* Sr4In2PN (Amm2), +2% uniaxial strain along [100]: PBE (remark: doubtful: the average over energy may be far from the value at the Fermi level itself, and can even change the other way) average DOS within approximately ±0.2 eV of the Fermi level 0.513 states/eV per atom
* Lu6AuCd (Pm-3), at 6 GPa: PBE average DOS within approximately ±0.2 eV of the Fermi level 1.099 states/eV per atom
* MgFeO2 (R-3m), +3% uniaxial strain along [1-100], other dimensions held: PBE average DOS within approximately ±0.2 eV of the Fermi level 0.466 states/eV per atom, avg. Fermi velocity v_F 1.926 10⁵ m/s, spin polarization near E_F -100 %, max. atomic spin moment m_s 3.502 Bohr magnetons, elastic strain energy 6.471 meV/atom, uniaxial tensile stress (negative in compression) 7.502 GPa
* AgAuSn6Bi2 (P2): r2SCAN average DOS within approximately ±0.2 eV of the Fermi level 0.381 states/eV per atom
* Co2NiAl (P-6m2): PBE (remark: doubtful) average DOS within approximately ±0.2 eV of the Fermi level 1.204 states/eV per atom
* Ga-II (I-43d), +0.5% biaxial strain in the (111) plane: revPBE+D3(BJ) average DOS within approximately ±0.2 eV of the Fermi level 0.395 states/eV per atom
* Co2PtNiSi4 (Pm): LDA average DOS within approximately ±0.2 eV of the Fermi level 0.253 states/eV per atom
* WReO6 (P4/mmm), at 12 GPa: PBEsol average DOS within approximately ±0.2 eV of the Fermi level 0.156 states/eV per atom
* TaTi3Si4 (Pmmm), +1% biaxial strain in the (100) plane: PBE average DOS within approximately ±0.2 eV of the Fermi level 0.628 states/eV per atom, elastic strain energy 1.784 meV/atom, mean in-plane stress σ_∥ (positive = tensile) 2.016 GPa
* TaCoRe (P3m1): PBE average DOS within approximately ±0.2 eV of the Fermi level 1.001 states/eV per atom, avg. Fermi velocity v_F 3.218 10⁵ m/s, spin polarization near E_F -48.66 %, max. atomic spin moment m_s 1.700 Bohr magnetons
* Zr2TaMoC4 (C2/m): r2SCAN average DOS within approximately ±0.2 eV of the Fermi level 0.339 states/eV per atom
* ZrBr (R-3m): PBE+D3(BJ) (remark: doubtful) average DOS within approximately ±0.2 eV of the Fermi level 0.200 states/eV per atom